In$_{0.5}$Ga$_{0.5}$As(110) slab, initially bare, with Cl surface coverage of 5.5 atoms per square nanometre, 1.46 nm² slab cell / r2SCAN+rVV10 (remark: a rebuilt layer, which a real surface needn't reach; the alloy is an ordered stand-in) / mean Bader charge before the modification (surface Ga bonded to 2 Cl of the added atoms): 0.67 e / mean Bader charge after the modification (surface Ga bonded to 2 Cl of the added atoms): 1.15 e / mean length of the intact back bonds to As before the modification (surface Ga bonded to 2 Cl of the added atoms): 2.429 Å / mean length of the intact back bonds to As after the modification (surface Ga bonded to 2 Cl of the added atoms): 2.426 Å
amorphous In-Ga-Zn oxide (In:Ga:Zn = 2:1:3), O atom (bonded to 2 In, 1 Ga and 1 Zn; to 1 In, 1 Ga and 1 Zn without the defect; 2.82 Å from the defect) at interstitial H (charge -1; as a hydroxyl; nearest metals Zn at 2.3 Å, Zn at 2.3 Å, Zn at 2.5 Å, Zn at 2.6 Å and Zn at 2.8 Å) / DFT-r2SCAN (remark: such values missed their lab check; a learned potential made the glass; metals trap two of the electrons, and in HSE06 such forms are almost never as stable as charge +1; includes a lasting rearrangement of the glass) / quadrupole coupling C_Q of ¹⁷O: -4.22 MHz / field-gradient asymmetry η: 0.63
Ir(111) (clean), band of the antisymmetric N-C stretch of CH3 bonded to N (mixed with the rock of CH3 bonded to N; the higher in wavenumber of 2 such; one mode per cell) at the reacting site before the step NMe2* + H* → HNMe2 (earlier: HNMe2 dissociates at a bond to H), 1.0 nm² per periodic cell / r2SCAN+rVV10 / mean length of the stretching bonds: 1.470 Å / Cartesian force constant between the bond's two atoms (along the bond): 17.5 eV/Å² / share of the named motion in the band: 57 %
otherwise clean GaN(10$\bar{1}$0) surface, reaction Zn(C2H5)2(g) + NH2* → NH(ZnC2H5)* + C2H6(g) (exchange with a surface group; the two bonds swap partners) at a surface Ga atom, H bonded to a neighbouring N, A = 1.32 nm² per cell / ωB97M-V//r2SCAN+rVV10 (remark: not checked against measurements; a barrierless path may exist; a higher saddle may lie on the way; the saddle covers only a later part of the step; the saddle covers only part of the step) / reverse barrier (from the adsorbed products): 0.59 eV
bare MgO(100), ordered monolayer of the sulfonic acid C10H5F17O3S (R-SO3H → RSO3* + H*, R = 1H,1H,2H,2H-perfluorodecyl, H* on a surface anion), 3.79 molecules per nm², 2 per cell / rev-vdW-DF2 (remark: this kind of calculation missed its lab check; such tilts were far too large) / mean tilt of the tails from the surface normal: 24.5 degrees
diamond cubic silicon (space group Fd$\bar{3}$m, no. 227), Sn–S complex (Sn$_{Si}$–S$_{Si}$), charge +1, spin 1/2, about C3v symmetry, nucleus: Si with 4 Si at 2.36 Å, 5.86 Å from the atom with the most spin, mean of 6 alike / DD-PBE0 on HSE06 geometries (remark: probably depends on the cell's size) / net spin on the atom (in its Voronoi cell): 0.007 electrons
hydroxylated monoclinic ZrO2(-111), with 4.5 bridging OH per nm², C atom (bonded to 2 H and 2 C; one of 2 alike) of intact adsorbed BuNH2, coverage 0.75 per nm² / r2SCAN ΔSCF on r2SCAN+rVV10 geometries (remark: its lab check passed, but had no case like this; a bond of the surface opens) / core-level C 1s binding energy (from the vacuum level of the adsorbate-free surface, calibrated to one measured line): 289.69 eV
hydroxylated (001) surface of anatase TiO$_2$ with 4.7 terminal OH groups per nm², Cl atom (bonded to Si, and to Ti of the surface; accepting an H bond from O; one of 2 alike) of intact adsorbed Si(nPr)Cl3, coverage = 0.78/nm2 / r2SCAN on r2SCAN+rVV10 geometries (remark: the real surface's full reconstruction is left out) / Bader charge of Cl (ground state): -0.70 e / Bader charge of Cl (with the core hole, counting its charge): 0.00 e / adsorbate's gain of Bader electrons with the core hole (which overstates the charge transfer): 0.21 / range of the initial-state Cl 2p3/2 shifts over the like atoms (highest less lowest): 0.14 eV
the aqueous cleavage of the Si-O bond of SiF3-OSi(OH)3 (a cluster model of SiO2) by HF2⁻, 2 further explicit waters, etchant at 1 mol/L, associative path / ωB97M-V/C-PCM//B3LYP-D4 (remark: this method missed its lab check) / Gibbs energy of the reactant complex relative to the separated reactants (25 °C): 0.5 kJ/mol / Gibbs energy of the first intermediate relative to the separated reactants (adduct, 25 °C): -30.6 kJ/mol / Gibbs energy of the second transition state relative to the separated reactants (Si-F forms and H transfer, 25 °C): 3.5 kJ/mol / Gibbs energy of the second intermediate relative to the separated reactants (adduct, 25 °C): -16.4 kJ/mol / Gibbs energy of the third intermediate relative to the separated reactants (adduct, 25 °C): -40.9 kJ/mol / Gibbs energy of the fourth transition state relative to the separated reactants (Si-O breaks, 25 °C): -24.4 kJ/mol
α-cristobalite SiO2(101) with 4.9 single silanols per nm², Al atom (in C3H11AlNO3; bonded to H, O and N, and to O of the surface) of the adsorbed product of the step O-AlH2(NMe3)* + O3 → O-AlH(NMe3)(OOOH)* (earlier: AlH3(NMe3) binds at O-H and loses H as H2), coverage 0.61 per nm² / HSE06 ΔSCF on r2SCAN+rVV10 geometries (remark: its lab check passed, but had no case like this; its calibration, in a metal, may not carry over; the product may have lower forms) / core-level Al 2p3/2 binding energy (from the vacuum level of the adsorbate-free surface, calibrated to one measured line): 79.98 eV
4H-SiC (space group P63mc), Al on Si's site next to a vacancy of C, 4H polytype, charge -1, on the C site with 4 Si at 1.88 to 1.90 Å and the Si site with 4 C at 1.88 to 1.89 Å, atom: Al with 3 C at 1.97 to 2.04 Å, part of the defect / PBEsol ΔSCF on r2SCAN geometries (remark: such values missed their lab check, which had only other elements; the ground state's spin is unsure) / core-level Al 2p binding-energy shift (relative to Al on Si's site at charge -1): 0.65 eV
Hf segregant at the Σ3 (111)[1$\bar{1}$0] STGB in bcc Mo, substitutional at the most compressed Mo site, one solute per 0.69 nm² / DFT-r2SCAN (remark: this method missed its lab check) / segregation energy from a substitutional site in bulk Mo (negative if bound): 0.89 eV
tin-doped c-SrTiO$_3$ (Pm-3m) (Sn on 6.25% of Ti sites, 1.0×10²¹ Sn atoms per cm³), neutral dopants in a periodic supercell, undoped r2SCAN lattice parameters, without SOC / HSE06 on r2SCAN geometries (remark: this method missed its lab check; forms that distort the whole host were lower) / calculated change in the band gap on doping (between the host-like band edges): 0.093 eV
rutile tin dioxide (space group P4$_2$/mnm, no. 136), Os at the Sn position (Os$_{Sn}$), most stable geometry for each charge state / DFT-HSE06 (remark: not checked against measurements) / relaxation volume (charge 0): -3.6 Å³
a-In–Ga–Zn–O with cation ratio In:Ga:Zn = 1:4:1, Zn atom (neighbours O at 1.91, 1.97 and 2.01 Å; H at 1.71 Å; nearest metal Zn at 2.71 Å; 1.71 Å from the defect) at an O vacancy holding one H (charge +1; as H on metal; the missing O was bonded to 1 In, 1 Ga and 2 Zn; nearest metals Zn at 1.9 Å, Zn at 1.9 Å, In at 2.2 Å, Ga at 2.5 Å and Ga at 3.6 Å) / HSE06 on r2SCAN geometries (remark: such values missed their lab check; a learned potential made the glass; the sign means little, as η is near 1) / quadrupole coupling C_Q of ⁶⁷Zn: -17.7 MHz / field-gradient asymmetry η: 0.90
solid Pt(C10H5F7NO)2 (C10H5F7NO has SMILES [O-]C(=Cc1ccccn1)C(F)(F)C(F)(F)C(F)(F)F), molecular solid, P21/c, 2 f.u. per primitive cell, assumed isostructural with the palladium analogue / PBE0-D4//rev-vdW-DF2 (remark: the same calculation in rev-vdW-DF2 missed its lab check on differences between like compounds) / sublimation enthalpy at 298 K: 148.1 kJ/mol